DFT results

Sc2Zr2MoTc7 (R3m), pair: Mo Tc
functional: a learned potential, in random cells that it relaxed and DFT didn't
ordering energy by a learned potential, in cells that it relaxed and DFT didn't: 0.0 meV per atom